Computed values

NbSrH₅ (Pnnm) / r2SCAN shifted to the HSE06 gap / α at 589 nm (direct transitions only): 23 per μm / ideal solar cell efficiency η (thickness L = 0.5 μm, direct absorption): 6.0 %
Ti₂Sc₄Si₃C₃ (C2/c) / r2SCAN meta-GGA / per-atom electron population of the occupied Sc(3d) states: 1.8 / per-atom electron population of the occupied Ti(3d) states: 2.8 / centre of gravity of the occupied Ti 3d states with respect to the Fermi energy: -2.54 eV / per-atom electron population of the occupied Si(3p) states: 3.1 / per-atom electron population of the occupied C(2p) states: 3.4 / centre of gravity of the occupied C 2p states with respect to the Fermi energy: -2.62 eV
Ba2Ag4AuZn3 (P-4m2) / r2SCAN meta-GGA / plasma frequency ω_p: 4.63 eV / rms electron group velocity at E_F: 6.65 ×10⁵ m/s / ρ_0 × λ: 16.4 ×10⁻¹⁶ Ω m² / plasma frequency along the direction where it is lowest: 3.97 eV / maximum Drude plasma frequency: 4.93 eV / product of bulk resistivity and mean free path (ρ_0λ) along the optimal axis: 14.9 ×10⁻¹⁶ Ω m²
Rh₂Ca₃As₄ (C2/m) / r2SCAN meta-GGA / ΔE_f: -1.0 eV atom⁻¹
Ra₃Si₆O₁₂N₂ (P3̄) / r2SCAN meta-GGA / m_h (∥ ab): 3.6 m₀ / c-axis hole effective mass: 1.9 m₀
Zr₈ZnN₄ (I4/m) / r2SCAN meta-GGA / elastic stiffness constant C11: 215 GPa / elastic stiffness constant C12: 133 GPa / elastic stiffness constant C13: 74.9 GPa / elastic stiffness constant C33: 315 GPa / elastic stiffness constant C44: 108 GPa / elastic stiffness constant C66: 54.8 GPa
PtNi₅ (P4/mmm) / r2SCAN meta-GGA / volume-normalized absorption cross section of a small nanosphere in water (400–700 nm): 13 μm²/μm³ / volume-normalized absorption cross section of a small nanosphere in water (700–1350 nm): 3.0 μm²/μm³
V₂KCs₃Br₉ (C2/m) / r2SCAN+U+rVV10 / m_e* at 17° from [101]: 13 m₀
HfCdCs₂Te₄ (Fddd) / r2SCAN+rVV10 / ΔE_f: -1.0 eV atom⁻¹
V5Ru6Rh (Immm) / r2SCAN meta-GGA / lightness (L*): 85 / CIELAB a*: 1 / yellowness (b*): -2 / C* value in CIELAB color space: 2
MnFe6Co (R-3m) / r2SCAN meta-GGA / imaginary part of the dielectric constant due to interband transitions at 3 eV: 16 / imaginary part of the dielectric constant due to interband transitions at 5 eV: 6.5
C₁₈H₁₇N₃S₂ (P2₁) / HSE06 hybrid DFT / calculated E_g (direct): 3.16 eV / calculated band gap in the presence of spin-orbit coupling: 3.14 eV